Computed values

| formula | space group | case | functional | remark | result |
|---|---|---|---|---|---|
| BiFS | P6₃mc, hexagonal | (11-20) facet, thickness t = 8.1 Å | HSE06 | - | IP 6.15 eV |
| Rh₂Sn₂Sr | I4/mmm, tetragonal | (101) facet, thickness t = 12.3 Å | r²SCAN | - | surface energy γ 1.20 J/m² |
| AuBr₆Cs₂Mn | I4/mmm, tetragonal | (100) facet, thickness t = 7.7 Å | HSE06 | - | maximum local spin moment 4.059 μB |
| YPo | Fm-3m | (001) surface, 6.2 Å film | LDA | - | density of states N(E) averaged over approximately E_F ± 0.2 eV 0.714 states/eV per atom |
| La₂MnNZn | P4/mmm, tetragonal | neutral N vacancy, 30 atoms per supercell | AM05 | - | density of states N(E) averaged over approximately E_F ± 0.4 eV 0.793 states/eV per atom; net spin magnetisation per cell 0.000 μB; maximum local spin moment 3.534 μB |
| AlFe₂ | P-3m1, trigonal | (0001) facet, thickness t = 5.1 Å | r²SCAN | - | density of states N(E) averaged over approximately E_F ± 0.2 eV 0.334 states/eV per atom; spin polarization near E_F -21.25 %; maximum local spin moment 2.728 μB; μ_orb of the most magnetic element 0.045 μB |
| GaMgZn | C2/m, monoclinic | (100) facet, thickness t = 11.3 Å | LDA | doubtful: it includes the strain energy of another functional's geometry | surface energy γ 0.90 J/m² |
| LaPt₂Zn₂ | I4/mmm, tetragonal | (100) facet, thickness t = 8.0 Å | r²SCAN | - | surface energy γ 1.29 J/m² |
| MoNiP | Pnma, orthorhombic | - | GGA-PBEsol | - | E_f -0.63 eV per atom |
| Be₃C₄MgN₈ | I222, orthorhombic | - | r²SCAN | - | m_e* 0.68 m₀ |
| Hf₂N₂Se | Immm, orthorhombic | - | LDA | doubtful | m_e* 0.40 m₀ |
| Au₃O₄ | P2₁/c, monoclinic | (010) facet, thickness t = 13.6 Å | r²SCAN | - | average nearest-neighbor distance ⟨d_NN⟩ 1.998 Å; separation of the film's two opposite outermost atomic planes 12.22 Å; shortest interatomic contact 1.956 Å |
| Co₅Fe₂Ni₃ | P3m1, trigonal | - | r²SCAN | - | density of states N(E) averaged over approximately E_F ± 0.4 eV 0.902 states/eV per atom; spin polarization near E_F -71.20 %; maximum local spin moment 2.711 μB |
| V | Fd-3m, cubic | (001) facet, thickness t = 8.0 Å | GGA-PBEsol | - | density of states N(E) averaged over approximately E_F ± 0.2 eV 1.211 states/eV per atom |
| Co₃Cu₃Ni₅ | Cm, monoclinic | - | mBEEF | doubtful: it includes the strain energy of another functional's geometry | E_f 0.04 eV per atom |
| CHf₂N | I4₁/amd, tetragonal | P-for-N substitution, 1/8 substitution | GGA-PBEsol | - | density of states N(E) averaged over approximately E_F ± 0.4 eV 0.226 states/eV per atom |
| As₄CaP₂Sr₅ | Amm2, orthorhombic | - | MACE-MPA-0 (machine-learned potential) | - | bulk modulus K 43 GPa |
| O₇PSn₂Sr₄ | Cmm2, orthorhombic | far configuration | MS0 | - | net spin magnetisation per cell 1.999 μB; maximum local spin moment 0.340 μB |
| As₄Ga₃In | P3m1, trigonal | neutral In vacancy, relative to the pure elements, supercell of 32 atoms | HSE06 | doubtful: it includes the strain energy of another functional's geometry | ΔE_f 3.51 eV |
| Al₆CuRu | P2/m, monoclinic | - | r²SCAN | - | lattice parameter along the a axis 5.460 Å; unit-cell parameter b 2.865 Å; c-axis length 8.049 Å |
| AlAuS₂ | P2/c, monoclinic | (010) facet, thickness t = 3.5 Å | r²SCAN | - | surface energy γ 0.13 J/m² |
| C₄Hf₂NbTi | P2/m, monoclinic | neutral C vacancy (next to 3 Hf, 2 Nb and 1 Ti), 32 atoms per supercell | HSE06 | - | density of states N(E) averaged over approximately E_F ± 0.4 eV 0.178 states/eV per atom |
| Zr2CoGa3 | P63/mmc | (10-10) surface, 13.5 Å film | MACE-MPA-0 (machine-learned potential) | - | surface energy γ 1.58 J/m² |
| Cu3Al4 | R3m | - | HSE06 | - | density of states N(E) averaged over approximately E_F ± 0.2 eV 0.252 states/eV per atom |